| compound | space group | case | functional | remark | computed widest gap near the Fermi level [eV] | computed gap between filled and empty levels [eV] |
|---|---|---|---|---|---|---|
| ScAl2N3 | P-3m1 | S substituting for N (next to 1 Al and 4 Sc), 1 in 18 | SCAN | doubtful: the moment doesn't fit the electron count, so bands are partly filled on this k-mesh | 1.849 | 0.000 |